Simulation summary

Co at the Si position in 8H-SiC (2b site at fractional coordinates 1/3, 2/3, 0.12, optimal growth conditions for forming this defect) was studied in r2SCAN with HSE06 band edges, where its formation energy with Fermi level in mid gap equals 3.75 eV.
Cu vacancy in Cu3Ga3Te4Se2 (space group C2) (site 4c at 0.04 0 0.29, in the growth that favours it most) was studied in r2SCAN+rVV10 with HSE06 band edges, where its formation energy with Fermi level in mid gap equals -0.28 eV.